Simulation summary

Sr2Rh4GaSn3 (P-4m2, no. 115) | DFT-r2SCAN | atomic volume: 21.4 Å3/atom